DFT results

scalar-relativistic MP2 gives a neutral Cr atom interacting with a neutral Ta atom in vacuum (lowest-energy electronic solution found, head-on encounter, energy as E$_{CM}$) (remark: not checked against measurements; lacks spin-orbit coupling, which matters here; less sure, as one determinant describes the pair poorly; far from CCSD(T), as second order isn't enough) a distance of closest approach (at 1 eV) of 1.414 Å, a distance of closest approach (at 3 eV) of 1.391 Å and a distance of closest approach (at 10 eV) of 1.328 Å.

scalar-relativistic CCSD(T) gives a neutral Li atom interacting with a neutral Ag atom in vacuum (lowest-energy electronic solution found, head-on encounter, energy as E$_{CM}$) (remark: not checked against measurements) a distance of closest approach (at 1000 eV) of 0.3254 Å and a distance of closest approach (at 3000 eV) of 0.1927 Å.

scalar-relativistic MP2 predicts that a neutral Al atom interacting with a neutral Bi atom in vacuum (lowest-energy electronic solution found, head-on encounter, energy as E$_{CM}$) (remark: not checked against measurements) has a distance of closest approach (at 300 eV) of 0.832 Å and a distance of closest approach (at 1000 eV) of 0.584 Å.

scalar-relativistic ωB97M-V gives a neutral Xe atom interacting with a neutral W atom in vacuum (lowest-energy electronic solution found, head-on encounter, energy as E$_{CM}$) (remark: not checked against measurements; lacks spin-orbit coupling, which matters here) a distance of closest approach (at 1 eV) of 2.482 Å, a distance of closest approach (at 3 eV) of 2.187 Å, a distance of closest approach (at 10 eV) of 1.884 Å, a distance of closest approach (at 30 eV) of 1.603 Å and a distance of closest approach (at 100 eV) of 1.292 Å.

scalar-relativistic LDA predicts that an isolated pair of neutral Mo and Ta atoms (lowest electronic state found, head-on collision, by centre-of-mass energy) (remark: not checked against measurements) has a distance of closest approach (at 300 eV) of 0.929 Å, a distance of closest approach (at 1000 eV) of 0.704 Å and a distance of closest approach (at 3000 eV) of 0.520 Å.

scalar-relativistic PBE0 gives an isolated pair of neutral Sc and Hf atoms (lowest electronic state found, head-on collision, by centre-of-mass energy) (remark: not checked against measurements) a distance of closest approach (at 300 eV) of 0.836 Å, a distance of closest approach (at 1000 eV) of 0.610 Å and a distance of closest approach (at 3000 eV) of 0.4359 Å.

scalar-relativistic MP2 predicts that a neutral Si atom interacting with a neutral Pb atom in vacuum (lowest-energy electronic solution found, head-on encounter, energy as E$_{CM}$) (remark: not checked against measurements; lacks spin-orbit coupling, which matters here) has a distance of closest approach (at 1 eV) of 1.869 Å, a distance of closest approach (at 3 eV) of 1.770 Å, a distance of closest approach (at 10 eV) of 1.585 Å, a distance of closest approach (at 30 eV) of 1.351 Å and a distance of closest approach (at 100 eV) of 1.072 Å.

scalar-relativistic MP2 predicts that an isolated pair of neutral Tc and Ba atoms (lowest electronic state found, head-on collision, by centre-of-mass energy) (remark: not checked against measurements) has a distance of closest approach (at 30 eV) of 1.476 Å, a distance of closest approach (at 100 eV) of 1.221 Å, a distance of closest approach (at 300 eV) of 0.975 Å and a distance of closest approach (at 1000 eV) of 0.716 Å.

scalar-relativistic LDA gives an isolated pair of neutral Cl and Y atoms (lowest electronic state found, head-on collision, by centre-of-mass energy) (remark: not checked against measurements) a distance of closest approach (at 1000 eV) of 0.537 Å and a distance of closest approach (at 3000 eV) of 0.3648 Å.

scalar-relativistic PBE0 gives a neutral Fe atom interacting with a neutral Ir atom in vacuum (lowest-energy electronic solution found, head-on encounter, energy as E$_{CM}$) (remark: not checked against measurements; lacks spin-orbit coupling, which matters here) a distance of closest approach (at 1 eV) of 1.704 Å, a distance of closest approach (at 3 eV) of 1.632 Å, a distance of closest approach (at 10 eV) of 1.479 Å, a distance of closest approach (at 30 eV) of 1.283 Å and a distance of closest approach (at 100 eV) of 1.061 Å.

scalar-relativistic LDA gives a neutral La atom interacting with a neutral Hf atom in vacuum (lowest-energy electronic solution found, head-on encounter, energy as E$_{CM}$) (remark: not checked against measurements; lacks spin-orbit coupling, which matters here) a distance of closest approach (at 1 eV) of 1.918 Å, a distance of closest approach (at 3 eV) of 1.853 Å, a distance of closest approach (at 10 eV) of 1.707 Å, a distance of closest approach (at 30 eV) of 1.507 Å and a distance of closest approach (at 100 eV) of 1.241 Å.

scalar-relativistic LDA predicts that a neutral Cs atom interacting with a neutral Re atom in vacuum (lowest-energy electronic solution found, head-on encounter, energy as E$_{CM}$) (remark: not checked against measurements) has a distance of closest approach (at 300 eV) of 1.014 Å, a distance of closest approach (at 1000 eV) of 0.760 Å and a distance of closest approach (at 3000 eV) of 0.560 Å.

scalar-relativistic ωB97M-V predicts that a neutral Li atom interacting with a neutral I atom in vacuum (lowest-energy electronic solution found, head-on encounter, energy as E$_{CM}$) (remark: not checked against measurements) has a distance of closest approach (at 1 eV) of 1.629 Å, a distance of closest approach (at 3 eV) of 1.540 Å, a distance of closest approach (at 10 eV) of 1.344 Å, a distance of closest approach (at 30 eV) of 1.069 Å, a distance of closest approach (at 100 eV) of 0.773 Å and a distance of closest approach (at 300 eV) of 0.547 Å.

scalar-relativistic ωB97M-V predicts that an isolated pair of neutral C and Cr atoms (lowest electronic state found, head-on collision, by centre-of-mass energy) (remark: not checked against measurements) has a distance of closest approach (at 1 eV) of 1.226 Å, a distance of closest approach (at 3 eV) of 1.169 Å, a distance of closest approach (at 10 eV) of 1.050 Å, a distance of closest approach (at 30 eV) of 0.894 Å, a distance of closest approach (at 100 eV) of 0.703 Å and a distance of closest approach (at 300 eV) of 0.522 Å.

scalar-relativistic MP2 predicts that a neutral Be atom interacting with a neutral Mn atom in vacuum (lowest-energy electronic solution found, head-on encounter, energy as E$_{CM}$) (remark: not checked against measurements; less sure, as one determinant describes the pair poorly) has a distance of closest approach (at 3 eV) of 1.661 Å.

scalar-relativistic CCSD(T) gives an isolated pair of neutral Sr and Ru atoms (lowest electronic state found, head-on collision, by centre-of-mass energy) (remark: not checked against measurements) a distance of closest approach (at 1000 eV) of 0.660 Å and a distance of closest approach (at 3000 eV) of 0.4696 Å.